DFT results

La3SnO (space group C2/m) / r2SCAN+rVV10 / colour CIELAB (L*) 74 / colour CIELAB (a*) -1 / colour CIELAB (b*) 2 / colour CIELAB (C*) 2